compound; symmetry; case; functional; result
Ag2In2Te3Se; #5; Cl at an interstitial site (Cl_i); the study of a defect (r2SCAN+rVV10, against HSE06's band edges); "defect's formation energy in mid-gap, under the growth that favours it 1.65 eV; interstitial's formation energy in mid-gap, from its element 0.04 eV"
TiNb2C; #65; -; r2SCAN+rVV10; formation energy -0.4 eV/atom
Li3SbS4; #31; -; HSE06; calculated band gap 3.4 eV
Al8Sb7N; C2; -; r2SCAN+rVV10; "shear modulus 36 GPa; Young's modulus 91 GPa"
Nd4TiSn3O14; #166; -; r2SCAN; formation energy -3.0 eV/atom
ScRh4In3; #139; -; LDA; bulk modulus 187 GPa
InTe2Se; #14; -; r2SCAN+rVV10; formation energy -0.3 eV/atom
delafossite LaCuO2; R-3m; -; the study of doping limits (r2SCAN, against HSE06's band edges); "n-type doping limit below the conduction-band bottom 1.26 eV; p-type doping limit above the valence-band top 0.48 eV"
La2Mg5Ag3; #36; -; r2SCAN+rVV10; "shear modulus 15 GPa; Young's modulus 41 GPa"
EuPd2Al; #62; -; r2SCAN; "shear modulus 29 GPa; Young's modulus 79 GPa"
MgFeSiO4; Pnma; -; r2SCAN+U; volume 11 Å³/atom
K3GdI3Cl3; #146; -; an estimate of Ce³⁺'s light (r2SCAN+U ΔSCF and a learned potential's force constants, scaled to measurement); estimated energy of Ce³⁺'s 5d-4f emission 3.39 eV